DFT results

Within DFT-PBEsol, TiSi4C5 in Imm2, No. 44 (remark: doubtful) is found to have a one-third of the trace of the high-frequency dielectric tensor of 9.604, a lattice thermal conductivity at 300 K, averaged over x, y and z of 116.7 W/m-K, an isotropic average of the lattice thermal conductivity tensor at 300 K in the absence of isotopic disorder of 128.9 W/m-K and a long-wavelength refractive index n∞ averaged over polarisation directions of 3.099.

Within MGGAC, TaNi5 in Cmmm, No. 65 is found to have a DOS near EF (about ±0.2 eV) of 0.780 states/eV per atom.

Ag2In in Cmcm, No. 63 (+1.5% isotropic strain within the (001) plane) was studied in DFT-PBEsol (remark: doubtful), where its strain energy equals 3.334 meV per atom.

Within hybrid DFT (HSE06), Sc2PO in R-3m, No. 166 is found to have a θD from elastic constants of 602.8 K.

Within rev-vdW-DF2, ScSiTe3 in P-31m is found to have a calculated band-gap energy of 0.46 eV.

Within MS-B86bl, CdS in R3m, No. 160 is found to have a calculated Eg (direct) of 1.515 eV. In experiments on CdS (P63mc), the band gap is 2.41 eV.

Nb2Pt in I4/mcm, No. 140 (at 3 gigapascals) was studied in r²SCAN+SOC, where its volume per atom equals 17.5 Å3/atom.

Within DFT (r2SCAN), MgCdZn2S3Se in Cm is found to have a conduction-band effective mass of 0.19 mₑ.

Within PET-MAD-S 1.6 (machine-learned potential), RbSnInF6 in P1, No. 1 (remark: doubtful) is found to have a compression modulus of 20 GPa.

In5Ga in C2/m, No. 12 was studied in DFT (r2SCAN), where its volume per atom equals 25.0 Å3/atom.

Within evGW0@r²SCAN, AgCuAl2Te4 in I-4 is found to have a calculated Eg (direct) of 2.067 eV.

Within DFT (r2SCAN), ZnSbO2I in P21/m, No. 11 (remark: doubtful: it relaxed to a cell whose proportions differ from the given one's by over 8%) is found to have a formation enthalpy of -1.26 eV atom⁻¹.